1. C15H11ClO2 in P21: r²SCAN+rVV10 convex hull distance ΔE$_{hull}$ 203 meV/atom, atomisation energy per atom 5.26 eV per atom, D$_{calc}$ 1.50 g/cm3
2. V$_6$MnGe in Pm$\bar{3}$, cubic: r²SCAN minimum V–V interatomic distance 2.30 Å, closest V–Mn contact distance 2.62 Å, closest V–Ge contact distance 2.65 Å
3. Sc$_2$Ru$_5$B$_4$ in Pbam, orthorhombic: r²SCAN imaginary part of the interband dielectric function at 3 eV 23, imaginary part of the interband dielectric function at 5 eV 15
4. NiRh in C2/m, monoclinic: r²SCAN Ni 3d electron count per atom (filled states) 8.7, occupied Ni 3d band centre relative to E$_F$ -2.23 eV, Rh 4d electron count per atom (filled states) 8.3, occupied Rh 4d band centre relative to E$_F$ -2.99 eV
5. ZnV$_2$O$_4$ in P1, triclinic: r²SCAN+U electron m* at 3° relative to [1$\bar{1}$0] 6.7 m0, electron m* at 3° relative to [110] 36 m0
6. Cs4Rb2BiAs in P-6m2: r²SCAN+rVV10 shifted to the HSE06 gap theoretical energy difference ΔE (absorption onset minus band gap) 0.36 eV, direct absorption onset at α = 10 μm⁻¹ 1.48 eV, direct contribution to the absorption coefficient at 589 nm 30 per μm, theoretical maximum power conversion efficiency of a 0.5 μm thick solar cell from direct absorption 7.5 %
7. Zr$_2$Pt$_2$Au in P4/mbm, tetragonal: r²SCAN K$_0$ 171 GPa
8. Ni4Pt3 in I4/mmm: r²SCAN density of states at the Fermi level with spin-orbit coupling 0.91 per eV per atom, binding energy per atom relative to free atoms (SOC included) 4.87 eV per atom
9. La$_{12}$Ni$_5$In in Immm, orthorhombic: r²SCAN resistivity–mean free path product along the worst axis 32.6 ×10⁻¹⁶ Ω m²
10. AgMnSnSe$_4$ in Imma, orthorhombic: HSE06 theoretical band gap 0.00 eV
11. CsRb$_2$AsF$_6$ in P2$_1$/c, monoclinic: r²SCAN formation enthalpy -2.64 eV per atom
12. ZnMnCr$_2$F$_8$ in C2/m, monoclinic: r²SCAN+U avg. Bader vol. (Zn) 8.8 Å3, avg. Bader vol. (Mn) 10.3 Å3, avg. Bader vol. (Cr) 10.7 Å3, avg. Bader vol. (F) 13.9 Å3
13. Tl$_3$Ac$_2$NpS$_6$ in C2/m, monoclinic: r²SCAN+rVV10 m$_e$* 1.00 m0
14. CaNi$_2$Al$_9$ in P6/mmm, hexagonal: r²SCAN EFG V$_{zz}$ (Ca) -0.65 ×10²¹ V/m², asymmetry parameter of the electric field gradient at Ca 0.00, absolute value of eQV_zz/h at the calcium nucleus 0.643 MHz, highest-frequency Ca NQR line 0.138 MHz, EFG V$_{zz}$ (Ni) -2.14 ×10²¹ V/m², asymmetry parameter of the electric field gradient at Ni 0.00
15. MoMnCo2 in Fm-3m: r²SCAN atomic volume 12.7 Å³/atom
16. HgAl2Br8 in C2/m: r²SCAN+rVV10 electron effective mass at 11° from the a axis 0.67 m0, effective mass of electrons along the crystallographic b axis 1.1 m0, m$_e$* at 11° from the ab-plane normal 2.0 m0